DFT results

| Crystal | Space group | Case | Theory | Density [g/cm^3] | Atomisation energy per atom [eV/atom] | Fermi-level density of states [per eV per atom] |
|---|---|---|---|---|---|---|
| BaFeSi | No. 129 | no spin | r2SCAN+rVV10 | 4.55 | 4.15 | 0.757 |